First-principles data

When AlNTi (space group I-4m2, tetragonal) is calculated with hybrid DFT (HSE06), the computed energy gap is 0.00 eV.

When MgZrIrIn (space group F-43m) is calculated with hybrid DFT (HSE06), the computed energy gap is 1.11 eV.